DFT results

Within DD-RSH-CAM, the point defect Si$_\text{O}$ in cubic lanthanum sesquioxide (space group Ia$\bar{3}$) (remark: this charge state isn't settled) is found to have a shortest Si–O bond length, q = +6 of 1.61 angstrom, a displacement of Si from the lattice site in charge state +6 of 2.55 angstrom, a shortest Si–O bond length, q = +5 of 1.62 angstrom, a displacement of Si from the lattice site in charge state +5 of 2.60 angstrom, a shortest Si–O bond length, q = +3 of 1.66 angstrom and a displacement of Si from the lattice site in charge state +3 of 2.63 angstrom.